Simulation summary

amorphous In41Ga39Sn20 oxide by DFT-r2SCAN (remark: a learned potential made the glass) -> dielectric constant κ (static) 13.4
amorphous TaAlPbOx (Ta:Al:Pb = 52:29:19) by DFT-r2SCAN (remark: a learned potential made the glass) -> dielectric constant κ (static) 15.1
amorphous HfAlZrLaOx (Hf:Al:Zr:La = 42:29:20:9) by DFT-r2SCAN (remark: a learned potential made the glass) -> dielectric constant κ (static) 17.6
amorphous Si–Te–Se (13 at.% Si, 37 at.% Te and 50 at.% Se) by r²SCAN with HSE06's shift (remark: a learned potential made the glass; this method failed a lab check: Tauc gap, between like materials) -> calculated Tauc-plot optical bandgap 0.919 eV
amorphous In–Te–Se (5 at.% In, 38 at.% Te and 57 at.% Se) by r²SCAN+rVV10 (remark: a learned potential made the glass) -> dens. 5.068 g/cm³, Young's modulus of elasticity 17.5 GPa, mean coordination number ⟨r⟩ 2.32, mean bond length ⟨d⟩ 2.609 Å, energy of formation 0.0222 eV atom⁻¹
amorphous Y-Al-Zr-Hf-O-N (cation ratio Y:Al:Zr:Hf = 70:11:10:9, N/(N+O) = 0.12) by DFT-r2SCAN (remark: a learned potential made the glass) -> dielectric constant κ (static) 18.9
amorphous Al-Si-B-O-N (cation ratio Al:Si:B = 37:34:29, N/(N+O) = 0.24) by r²SCAN+rVV10 (remark: a learned potential made the glass) -> dens. 2.600 g/cm³, Young's modulus of elasticity 116 GPa, mean coordination of the cations 3.83, mean bond length ⟨d⟩ 1.671 Å, energy of formation -2.43 eV atom⁻¹
amorphous Zr40Y25Sr23Hf12 oxide by r²SCAN+rVV10 (remark: a learned potential made the glass) -> dens. 5.616 g/cm³, Young's modulus of elasticity 115 GPa, mean coordination of the cations 6.34, mean bond length ⟨d⟩ 2.278 Å, energy of formation -3.66 eV atom⁻¹
amorphous SnHfGaWOx (Sn:Hf:Ga:W = 52:20:14:14) by r²SCAN+rVV10 (remark: a learned potential made the glass) -> dens. 6.877 g/cm³, Young's modulus of elasticity 114 GPa, mean coordination of the cations 5.69, mean bond length ⟨d⟩ 2.027 Å, energy of formation -2.22 eV atom⁻¹
amorphous Hf-Sr-Y-O-N (cation ratio Hf:Sr:Y = 52:39:9, N/(N+O) = 0.07) by r²SCAN with HSE06's shift (remark: a learned potential made the glass) -> calculated Tauc-plot optical bandgap 4.49 eV, refractive index n at λ = 633 nm 1.983
amorphous Ge–As–Se–S (29 at.% Ge, 8 at.% As, 28 at.% Se and 35 at.% S) by r²SCAN with HSE06's shift (remark: a learned potential made the glass) -> refractive index n at λ = 1550 nm 2.393
amorphous Hf69Al17Y14 oxide by DFT-r2SCAN (remark: a learned potential made the glass) -> dielectric constant κ (static) 17.0
amorphous GaSiZnOx (Ga:Si:Zn = 42:29:29) by DFT-r2SCAN (remark: a learned potential made the glass) -> dielectric constant κ (static) 9.01
amorphous NbTaZrOx (Nb:Ta:Zr = 60:21:19) by r²SCAN+rVV10 (remark: a learned potential made the glass) -> dens. 4.928 g/cm³, Young's modulus of elasticity 71.2 GPa, mean coordination of the cations 5.58, mean bond length ⟨d⟩ 1.978 Å, energy of formation -3.01 eV atom⁻¹
amorphous Sn–Ge–Te–S (14 at.% Sn, 47 at.% Ge, 15 at.% Te and 24 at.% S) by r²SCAN with HSE06's shift (remark: a learned potential made the glass; this method failed a lab check: Tauc gap, between like materials) -> calculated Tauc-plot optical bandgap 0.586 eV
amorphous SiZrTiBOx (Si:Zr:Ti:B = 73:12:9:6) by r²SCAN+rVV10 (remark: a learned potential made the glass) -> dens. 2.624 g/cm³, Young's modulus of elasticity 61.2 GPa, mean coordination of the cations 4.07, mean bond length ⟨d⟩ 1.683 Å, energy of formation -3.03 eV atom⁻¹